Calculated properties

formula  symmetry  case  method  remark  result
CaRuCoAs2  #119  -  hybrid DFT (HSE06)  doubtful: it relaxed to a cell whose proportions differ from the given one's by over 8%  elastic constant C33 126.2 GPa; elastic constant C44 64.57 GPa; Poisson's ratio (Hill average) 0.240; longitudinal speed of sound in a polycrystal 5.344 km/s; transverse speed of sound in a polycrystal 3.126 km/s; elastic Debye temperature 403.4 K
α-AuO2F6  -  at a pressure of 1 GPa  rVV10  -  lowest optical phonon at the zone centre (negative if imaginary) 98.67 cm⁻¹